1. Bi3 Sb1 Y4 in No. 65: OFR2 average DOS within approximately ±0.2 eV of the Fermi level 0.126 states/eV per atom
2. C3 Si1 Ta1 Ti1 in No. 44: DFT-PBEsol K0 280 GPa
3. H6 Li1 Ru1 Tl1 in No. 149: DFT-PBEsol calculated bandgap energy 0.98 eV
4. ZrNi2P2 in I4/mmm, +0.5% biaxial strain in the (100) plane: CHGNet 0.3.0 (machine-learned potential) min. optical phonon freq. at Γ (imag. as negative) 48.81 cm⁻¹
5. As2 Ni2 Sr1 in No. 139, biaxially strained by +3% in the (100) plane, cell otherwise fixed: MACE-MPA-0 (machine-learned potential) (remark: without LO-TO splitting) ω_max(Γ) 180 cm⁻¹
6. Cu1 F6 Sn1 in No. 2, -4.5% strain along [010], no Poisson relaxation: DFT-r2SCAN (remark: without LO-TO splitting) ω_max(Γ) 613 cm⁻¹
7. Y2ZnIn in Amm2: DFT-r2SCAN volume 25.7 A^3/atom
8. Mg1 Pb3 S2 Se2 in No. 166: DFT-PBEsol Hill-averaged shear modulus GH 29.28 GPa, Young's modulus (Voigt–Reuss–Hill average) 75.52 GPa, second-order elastic constant C11 90.10 GPa, second-order elastic constant C12 40.43 GPa, second-order elastic constant C13 46.53 GPa, second-order elastic constant C33 92.21 GPa
9. lithium cyanamide (Li2CN2) in No. 166: DFT-HSE06 ΔEf -0.72 eV per atom
10. C2 Cu1 Li1 in No. 123: SevenNet-l3i5 (machine-learned potential) min. optical phonon freq. at Γ (imag. as negative) 107.3 cm⁻¹
11. As1 Ba1 Sb1 in No. 38, at a pressure of 3 GPa: r2SCAN+SOC (remark: doubtful) average DOS within approximately ±0.2 eV of the Fermi level 0.255 states/eV per atom
12. Pb3 S3 Se2 Sn2 in No. 166: TM ΔEf -0.53 eV per atom
13. Li5PS in P4/mmm: DFT-r2SCAN (remark: without LO-TO splitting) ω_max(Γ) 489 cm⁻¹
14. Cu1 Ga2 Li1 S3 Se1 in No. 1: HSEsol K0 65 GPa
15. As1 Bi2 Sb1 Tl4 in No. 82: N12 volume 37.8 A^3/atom
16. Ag1 La1 Si1 in No. 109, biaxially strained by +2.4% in the (001) plane, cell otherwise fixed: PET-MAD-S 1.6 (machine-learned potential) elastic strain energy 12.88 meV per atom, avg. in-plane stress (+ = tension) 3.462 GPa
17. WPt2Cu in P4/mmm, -1.5% biaxial strain in the (100) plane: r2SCAN+SOC average DOS within approximately ±0.2 eV of the Fermi level 0.414 states/eV per atom, Fermi velocity averaged over the Fermi surface 5.539 10⁵ m/s, elastic strain energy 9.106 meV per atom, avg. in-plane stress (+ = tension) -7.028 GPa
18. lanthanum scandate (LaScO3) in No. 187: PET-MAD-S 1.6 (machine-learned potential) second-order elastic constant C44 23.33 GPa, ν (Hill average) 0.346, polycrystalline longitudinal elastic wave velocity vl 6.359 km s⁻¹, transverse wave speed cT in a polycrystalline solid 3.086 km s⁻¹, Debye characteristic temperature from elastic data 390.0 K
19. Al1 As3 B2 in No. 119, at a pressure of 2.5 GPa: DFT-PBEsol volume 16.1 A^3/atom
20. Cr1 V7 in No. 139: DFT-HSE06 volume 12.8 A^3/atom
21. Ba2 Ru1 S6 Sr1 in No. 148: DFT-HSE06 (remark: not the ground state) calculated bandgap energy 0.00 eV
22. In1 O1 Sn3 in No. 221, biaxially strained by +2% in the (001) plane, cell otherwise fixed: SevenNet-l3i5 (machine-learned potential) min. optical phonon freq. at Γ (imag. as negative) -269.6 cm⁻¹
23. Al1 Au1 Hf1 in No. 216: WC (remark: doubtful) harmonic mean of the directional hole effective masses 1.086 m_e
24. Li1 Rh1 Te2 in No. 164: LAK (remark: doubtful: it includes the strain energy of another functional's geometry) ΔEf -0.63 eV per atom
25. Co1 W1 in No. 51, +0.75% equibiaxial strain in (001): TASK calculated bandgap energy 0.00 eV
26. Mo1 Nb2 Pt1 in No. 225: TM average DOS within approximately ±0.2 eV of the Fermi level 1.243 states/eV per atom, Fermi velocity averaged over the Fermi surface 3.234 10⁵ m/s
27. Cl3 Ge1 Na1 in No. 161: DD-r2SCANH calculated bandgap energy 6.42 eV
28. Ga1 O5 Sr1 Ta1 in No. 15: M05-2X calculated bandgap energy 8.71 eV
29. Al1 O1 Se2 Y1 in No. 129: HISS+SOC calculated smallest valence-to-conduction band gap at the same k-point 2.449 eV, harmonic mean of the directional hole effective masses 0.456 m_e
30. CoPt5Cu6 in P-62m: DFT-r2SCAN magnetic moment per atom 0.19 μ_B/atom
31. Ba2 Rh1 Ru1 Sn2 in No. 115: PET-MAD-S 1.6 (machine-learned potential) volume 28.7 A^3/atom
32. Au2 K1 Sb1 Se4 in No. 121: BEEF-vdW (remark: doubtful: it relaxed to a cell whose proportions differ from the given one's by over 8%) calculated bandgap energy 0.00 eV